Simulation summary

Formula & Symmetry & Functional & Result \\
\hline
MgCrSF5 & P-1, no. 2 & r2SCAN+U & net moment 0.00 μB/atom \\
TiCo2Ga5 & I4/mmm, no. 139 & DFT (r2SCAN) & absorption of a small sphere in water (400 to 700 nm) 12 μm²/μm³; absorption of a small sphere in water (700 to 1350 nm) 4.0 μm²/μm³ \\
RbInUCl6 & P-31c, no. 163 & r2SCAN+U & other spins edge below the valence band top 0.43 eV; other spins edge above the conduction band bottom 0.89 eV \\
Y2PdAl & Fm-3m, no. 225 & DFT (r2SCAN) & mean Bader charge (Y) 1.56 e; mean Bader charge (Pd) -1.75 e; mean Bader charge (Al) -1.37 e \\
MgIrZnSi & P-3m1, no. 164 & DFT (r2SCAN) & electrons per atom (filled shells, Ir 5d) 8.4; band centre from the Fermi level (filled shells, Ir 5d) -3.40 eV; electrons per atom (filled shells, Zn 3d) 10; band centre from the Fermi level (filled shells, Zn 3d) -7.42 eV; electrons per atom (filled shells, Si 3p) 3.3; band centre from the Fermi level (filled shells, Si 3p) -4.05 eV \\
Y5Ga2B8 & P4/mbm, no. 127 & DFT (r2SCAN) & field gradient Vzz (Ga) -3.55 ×10²¹ V/m²; field gradient's asymmetry (Ga) 0.99; quadrupole coupling size (Ga) 14.7 MHz; highest NQR line (Ga) 8.45 MHz \\
orthorhombic Gd2Si2O7 & Pnma, no. 62 & r2SCAN shifted to the HSE06 gap & onset of direct absorption at 1 per μm 7.00 eV; calculated onset above band gap 0.13 eV; onset of direct absorption at 10 per μm 7.66 eV; direct absorption at 589 nm 0.00 per μm; efficiency of an ideal solar cell 0.5 μm thick by direct absorption 0.0 % \\
Co2Pt3Zn & P4/mmm, no. 123 & DFT (r2SCAN) & energy of formation -0.28 eV/atom \\